[GGA-PBEsol] P solute at the Σ11 (332)/[1-10] symmetrical tilt grain boundary of bcc Mo, one solute per 0.93 nm² of boundary area (remark: only its sign in r2SCAN was checked against measurements): Rice-Wang change in cleavage work per impurity atom (negative when embrittling), impurity at its minimum-energy site on either cleaved surface = -1.23 eV
[RPBE] Ta at the Σ3 (112)[1-10] symmetric tilt grain boundary in fcc Cu, one solute atom per 0.63 nm² (remark: only its sign in r2SCAN was checked against measurements): Rice-Wang change in cleavage work per impurity atom (negative when embrittling), impurity at its minimum-energy site on either cleaved surface = 0.11 eV